DFT results

At the transition-state theory on ωB97M-V//r2SCAN+rVV10 level, the reaction O-H* + SiMe2(NMe2)2 → O-SiMe2(NMe2)* + HNMe2 (SiMe2(NMe2)2 = bis(dimethylamino)dimethylsilane) on a-SiO2 with a surface OH coverage of 4.1 per nm² (10 Pa gas pressure, 1.45 nm² cell) (remark: r2SCAN+rVV10 missed its lab check on sticking probabilities; one patch of a glass that a learned potential made; the slab has a lower form) shows an activation energy for reaction out of the adsorbed state from the Arrhenius equation at 250 °C of 0.46 eV, a log10 of the rate constant from the adsorbed state in s⁻¹ at 250 °C of 6.9, a log10(k_rev/s⁻¹) at 250 °C of 1.1 and a log10 of the reaction probability per surface collision at 250 °C of -2.4.
According to transition-state theory on optB88-vdW//r2SCAN+rVV10, the reaction [C4H6O2]H* + RuO4 → [C4H6O2]ORuO2(OH)* at a full inhibitor layer of butanoic acid (bound by nPrCOOH + NH2* → C4H7O2* + NH3; 4.3 per nm²), less one molecule per cell, on a-Si3N4 slab terminated by NH2 (4.3 nm⁻²) and NH (4.3 nm⁻²) (10 Pa gas pressure, 1.16 nm² cell) (remark: not checked against measurements; its edge-sharing tetrahedra may be unusually reactive; one patch of a glass that a learned potential made; the slab has a lower form; with estimated vibrations) has an activation energy for reaction out of the adsorbed state from the Arrhenius equation at 250 °C of 0.99 eV, a log10 of the rate constant from the adsorbed state in s⁻¹ at 250 °C of 2.8, a log10(k_rev/s⁻¹) at 250 °C of -0.5 and a log10 of the reaction probability per surface collision at 250 °C of -8.5.
At the transition-state theory on optB88-vdW//r2SCAN+rVV10 level, the reaction HfCp(NMe2)3 → C11H22HfN3* + H* (by C-H scission; HfCp(NMe2)3 = (cyclopentadienyl)tris(dimethylamido)hafnium) at a full inhibitor layer of acetic acid (bound by AcOH → C2H3O2* + ½ H2; 7.4 per nm²), less one molecule per cell, on clean (110) facet of W (10 Pa gas pressure, 1.48 nm² cell) (remark: not checked against measurements; with estimated vibrations) shows an activation energy for reaction out of the adsorbed state from the Arrhenius equation at 250 °C of 2.30 eV, a log10 of the rate constant from the adsorbed state in s⁻¹ at 250 °C of -13.9 and a log10 of the reaction probability per surface collision at 250 °C of -27.7.
At the transition-state theory on r2SCAN+rVV10 level, the reaction [C4H10O3P]H* + Ru(EtCp)2 → [C4H10O3P]Ru(EtCp)* + EtCpH (Ru(EtCp)2 = bis(ethylcyclopentadienyl)ruthenium) at a full inhibitor layer of butylphosphonic acid (bound by BuPO3H2 + OH* → PC4H10O3* + H2O; 4.5 per nm²) on hydroxylated (-111) surface of monoclinic ZrO2, with 4.5 bridging OH groups per nm² (10 Pa gas pressure, 1.33 nm² cell) (remark: not checked against measurements; the reference layer relaxed to a lower form; with estimated vibrations) shows an activation energy for reaction out of the adsorbed state from the Arrhenius equation at 250 °C of 2.94 eV, a log10 of the attempt frequency for reaction from the adsorbed state in s⁻¹ at 250 °C of 12.5, a log10 of the rate constant from the adsorbed state in s⁻¹ at 250 °C of -15.9, a log10(k_rev/s⁻¹) at 250 °C of 4.7, an Arrhenius activation energy for product desorption into the gas phase at 250 °C of 1.00 eV and a lg(A/s⁻¹), desorption of the gaseous product, T = 250 °C of 16.3.
According to transition-state theory on optB88-vdW//r2SCAN+rVV10, the reaction TiCl4 → TiCl3* + Cl* on clean TiN(100) surface (10 Pa gas pressure, 1.16 nm² cell) (remark: r2SCAN+rVV10 missed its lab check on sticking probabilities; a structure isn't fully relaxed; the path was followed in a higher electronic state) has an activation energy for reaction out of the adsorbed state from the Arrhenius equation at 250 °C of 1.20 eV, a log10 of the rate constant from the adsorbed state in s⁻¹ at 250 °C of 1.9, a log10(k_rev/s⁻¹) at 250 °C of 10.6 and a log10(forward TOF / s⁻¹) at 250 °C, without the back reaction of 1.8.
At the transition-state theory on optB88-vdW//r2SCAN+rVV10 level, the reaction [C2H3O2]* + Ru(tmm)(CO)3 → [C2H3O2]Ru(tmm)(CO)2* + CO (Ru(tmm)(CO)3 = tricarbonyl(trimethylenemethane)ruthenium) at a full inhibitor layer of acetic acid (bound by AcOH + OH* → C2H3O2* + H2O; 6.7 per nm²), less one molecule per cell, on amorphous HfO2 with 6.7 OH per nm² (1.19 nm² cell, gas at 10 Pa) (remark: not checked against measurements; an unconfirmed saddle; one patch of a glass that a learned potential made; with estimated vibrations) shows an activation energy for reaction out of the adsorbed state from the Arrhenius equation at 250 °C of 1.68 eV, a log10 of the rate constant from the adsorbed state in s⁻¹ at 250 °C of -3.0, a log10(k_rev/s⁻¹) at 250 °C of 5.9 and a log10 of the reaction probability per surface collision at 250 °C of -15.0.
According to transition-state theory on rev-vdW-DF2//r2SCAN+rVV10, the reaction O-H* + AlMe2(OiPr) → O-AlMe(OiPr)* + CH4 (AlMe2(OiPr) = isopropoxodimethylaluminium) at a full inhibitor layer of aniline (bound by aniline + OH* → C6H6N* + H2O; 4.5 per nm²), less one molecule per cell, on a-Al2O3 with a surface OH coverage of 7.2 per nm² (10 Pa gas pressure, 1.11 nm² cell) (remark: not checked against measurements; an unconfirmed saddle; one patch of a glass that a learned potential made; other bonds change too; the slab has a lower form; with estimated vibrations) has an activation energy for reaction out of the adsorbed state from the Arrhenius equation at 250 °C of 0.56 eV, a log10 of the rate constant from the adsorbed state in s⁻¹ at 250 °C of 7.1, a log10(k_rev/s⁻¹) at 250 °C of 3.3 and a log10 of the reaction probability per surface collision at 250 °C of -8.8.
At the transition-state theory on rev-vdW-DF2//r2SCAN+rVV10 level, the reaction Ru(dmbd)(CO)3 → Ru(dmbd)(CO)2* + CO* (Ru(dmbd)(CO)3 = tricarbonyl(2,3-dimethylbutadiene)ruthenium) at a full inhibitor layer of 3-hexyne (bound by hexyne → C6H9* + ½ H2; 3.2 per nm²) on bare Ru(0001) (1.57 nm² cell, gas at 10 Pa) (remark: not checked against measurements; with estimated vibrations) shows an activation energy for reaction out of the adsorbed state from the Arrhenius equation at 250 °C of 1.93 eV, a log10 of the rate constant from the adsorbed state in s⁻¹ at 250 °C of -6.9, a log10(k_rev/s⁻¹) at 250 °C of -6.3 and a log10 of the reaction probability per surface collision at 250 °C of -22.9.
According to transition-state theory on rev-vdW-DF2//r2SCAN+rVV10, the reaction Hf(NMe2)4 → C8H23HfN4* + H* (by C-H scission; Hf(NMe2)4 = tetrakis(dimethylamido)hafnium) at a full inhibitor layer of (dimethylamino)trimethylsilane (bound by SiMe3(NMe2) → SiC5H14N* + ½ H2; 2.0 per nm²) on bare Co(0001) (1.47 nm² cell, gas at 10 Pa) (remark: not checked against measurements; an unconfirmed saddle; the inhibitors move aside, over an unknown barrier; with estimated vibrations) has an activation energy for reaction out of the adsorbed state from the Arrhenius equation at 250 °C of 0.99 eV, a log10 of the rate constant from the adsorbed state in s⁻¹ at 250 °C of 0.3, a log10(k_rev/s⁻¹) at 250 °C of 9.1 and a log10 of the reaction probability per surface collision at 250 °C of -12.9.
At the transition-state theory on ωB97M-V//r2SCAN+rVV10 level, the reaction C3H9OSi* + H2O → C3H10OSi + OH* at a full inhibitor layer of (dimethylamino)trimethylsilane (bound by SiMe3(NMe2) + H* → SiC3H9* + C2H7N; 3.9 per nm²) on amorphous Ta2O5 with 4.7 OH per nm² (1.27 nm² cell, gas at 10 Pa) (remark: r2SCAN+rVV10 missed its lab check on layers' densities and losses; one patch of a glass that a learned potential made; the slab has a lower form) shows an activation energy for reaction out of the adsorbed state from the Arrhenius equation at 250 °C of 0.93 eV, a log10 of the rate constant from the adsorbed state in s⁻¹ at 250 °C of 4.4, a log10(k_rev/s⁻¹) at 250 °C of 7.5, an Arrhenius activation energy for product desorption into the gas phase at 250 °C of 1.04 eV, a 250 °C desorption rate constant of the gaseous product, as log10(k/s⁻¹) of 9.6 and a log10 of the reaction probability per surface collision at 250 °C of -5.8.
At the transition-state theory on rev-vdW-DF2//r2SCAN+rVV10 level, the reaction Mo(CO)6 → Mo(CO)5* + CO* at a full inhibitor layer of methanethiol (bound by MeSH → CH3S* + ½ H2; 7.8 per nm²) on clean (110) facet of Mo (10 Pa gas pressure, 1.54 nm² cell) (remark: not checked against measurements; from a constrained structure, not a true saddle; with estimated vibrations) shows an activation energy for reaction out of the adsorbed state from the Arrhenius equation at 250 °C of 1.05 eV, a log10 of the rate constant from the adsorbed state in s⁻¹ at 250 °C of -1.2, a log10(k_rev/s⁻¹) at 250 °C of 9.8 and a log10(forward TOF / s⁻¹) at 250 °C, without the back reaction of -10.9.